Simulation summary

* thermal ALD of NiSi on Ni/Si-terminated NiSi(010) (axes b < a < c) from Ni(iPr-amd)2, then SiCl4, then H2, doses: 10 Pa for 2 s then 100 Pa for 10 s then 100 Pa for 10 s, with 5 s purges, iPr-amd: N,N'-diisopropylacetamidinate: a mean-field microkinetic model on r2SCAN+rVV10//rev-vdW-DF2 (worse than guessing on published processes) (remark: this model missed its lab check; growth from the precursor alone may be false; the precursor already loosens a ligand as it lands; the model has no sink for the precursor's carbon, so any that stays limits growth; saturation is unsure, as dense layers rebuild the surface; self-limited growth, off the film's composition, with solid C favoured) net Ni growth per cycle (300 °C) 0.65 atoms/nm², net Si growth per cycle (300 °C) 0.00 atoms/nm²
* thermal ALD of nickel on Ni(111) from Ni(1-dimethylamino-2-propoxide)2 with O2 then NH3 as co-reactants, doses: 10 Pa for 2 s then 100 Pa for 10 s then 100 Pa for 10 s, with 5 s purges, dmap: 1-dimethylamino-2-propoxide: a mean-field microkinetic model on RPBE//rev-vdW-DF2 (worse than guessing on published processes) (remark: this model missed its lab check; the model has no sink for the precursor's carbon, so any that stays limits growth; saturation is unsure, as dense layers rebuild the surface; no growth of Ni; that may be false, as this functional puts deposition too far uphill) net Ni growth per cycle (300 °C) 0.00 atoms/nm², net Ni growth per cycle (400 °C) 0.00 atoms/nm²
* thermal ALD of Ni2Si on Ni-terminated δ-Ni2Si(100) (axes b < a < c) from Ni(PF3)4, then SiH3Cl, doses: 10 Pa for 2 s then 100 Pa for 10 s, with 5 s purges: a mean-field microkinetic model on r2SCAN+rVV10//rev-vdW-DF2 (worse than guessing on published processes) (remark: this model missed its lab check; growth from the precursor alone may be false; saturation is unsure, as dense layers rebuild the surface; unlimited, CVD-like growth from an endless supply of gas, off the film's composition, with solid SiP favoured; the precursor alone deposits more if its residues can form a compound; not yet steady) net Ni growth per cycle (400 °C) 1.4 atoms/nm², net Si growth per cycle (400 °C) 2.9 atoms/nm²
* thermal ALD of NiSi2 on Si-terminated NiSi2(111) from Ni(EtCp)2, then SiH2I2, doses: 10 Pa for 2 s then 100 Pa for 10 s, with 5 s purges: a mean-field microkinetic model on optB88-vdW//rev-vdW-DF2 (worse than guessing on published processes) (remark: this model missed its lab check; growth from the precursor alone may be false; the model has no sink for the precursor's carbon, so any that stays limits growth; saturation is unsure, as dense layers rebuild the surface; unlimited, CVD-like growth from an endless supply of gas, off the film's composition, with solid C favoured) net Ni growth per cycle (300 °C) 200 atoms/nm², net Si growth per cycle (300 °C) 0.016 atoms/nm²